{"compound": "(1 0 0) TiMoCu surface", "space_group": "P4/nmm, no. 129", "system": "4.7 Å film", "method": "PBEsol", "surface energy [J/m²]": 2.76}
{"compound": "Ir₃Zn", "space_group": "I4/mmm, no. 139", "method": "r²SCAN", "calculated band gap [eV]": 0.00}
{"compound": "(1 0 0) InGaS₂ surface", "space_group": "P2₁/m, no. 11", "system": "12.7 Å film", "method": "PBEsol", "conduction band minimum below the vacuum level [eV]": 4.23}
{"compound": "EuHg₃", "system": "(0001)-oriented film, about 8 Å thick, with Y for the outermost Eu", "method": "PBEsol+SOC", "D(E) averaged from about 0.2 eV below to about 0.2 eV above EF [states/eV per atom]": 1.062, "largest on-site spin moment [μB]": 6.543, "maximum absolute local orbital moment [μB]": 0.357}
{"compound": "(1 0 0) LaNiSiN surface", "space_group": "P4/nmm, no. 129", "system": "3.8 Å film", "method": "HSE06", "remark": "doubtful: it includes the strain energy of another functional's geometry", "surface energy [J/m²]": 1.33}
{"compound": "NaLaNiWO₆", "space_group": "P2₁/m, no. 11", "system": "Pb_Na center, 1 in 4", "method": "r²SCAN", "a [Å]": 5.557, "b-axis lattice constant [Å]": 5.520, "unit-cell parameter c [Å]": 7.859, "average distance from the dopant site to its 7 nearest neighbors [Å]": 2.634, "relative change in volume per atom [%]": 1.795}
{"compound": "In3AlP2Sb2", "space_group": "Amm2", "system": "S substituting for P, 25% S", "method": "r²SCAN", "a [Å]": 4.388, "b-axis lattice constant [Å]": 8.765, "unit-cell parameter c [Å]": 12.13, "average distance from the dopant site to its 4 nearest neighbors [Å]": 2.653, "relative change in volume per atom [%]": 1.490}
{"compound": "(0 1 0) MgPdF₄ surface", "space_group": "Cmmm, no. 65", "system": "13.3 Å film", "method": "PBEsol", "WF [eV]": 6.29}
{"compound": "AgNi₂GaF₈", "space_group": "Cmmm, no. 65", "method": "r²SCAN+rVV10", "calculated largest spacing between adjacent energy levels near the Fermi level [eV]": 1.169, "calculated energy of the lowest unoccupied state relative to the highest occupied state [eV]": 1.169}
{"compound": "CuHgF₅", "space_group": "P-1, no. 2", "system": "Hg_Cu⁰ center, 28-atom cell", "method": "PBEsol", "remark": "doubtful: the moment doesn't fit the electron count, so bands are partly filled on this k-mesh", "net spin magnetisation per cell [μB]": 1.821, "largest on-site spin moment [μB]": 0.848}
{"compound": "(0 0 1) Pd₅Ag₂ surface", "space_group": "C2/c, no. 15", "system": "7.1 Å film", "method": "HSE06", "WF [eV]": 4.63}
{"compound": "Ti₂VSe₆", "space_group": "C2/m, no. 12", "system": "two-dimensional crystal, 1 layer", "method": "rVV10", "mean distance to the closest neighbouring atom [Å]": 2.556, "vertical distance between the top and bottom atoms [Å]": 3.150, "a [Å]": 3.515, "b-axis lattice constant [Å]": 18.28}
{"compound": "Ti₃Rh₂NiGaAl₂", "space_group": "Amm2, no. 38", "system": "Nᵢ⁰ center, 27-atom cell", "method": "r²SCAN+rVV10", "D(E) averaged from about 0.4 eV below to about 0.4 eV above EF [states/eV per atom]": 0.488}
{"compound": "Ag₂In₂STeSe₂", "space_group": "C2, no. 5", "method": "PET-OMat-S (machine-learned potential)", "volume per atom [Å^3/atom]": 29.4}
{"compound": "Cd2ZnTe3", "space_group": "P1", "system": "Al substituting for Zn (site 2 of 2), 1 in 4", "method": "HSE06", "calculated largest spacing between adjacent energy levels near the Fermi level [eV]": 1.299, "calculated energy of the lowest unoccupied state relative to the highest occupied state [eV]": 0.000}
{"compound": "Zr₃CoSi₃", "space_group": "C2/m, no. 12", "system": "Ta_Zr center (7-fold site), 1 in 18", "method": "LDA", "remark": "doubtful: it includes the strain energy of another functional's geometry", "substitutional energy [eV]": 1.07}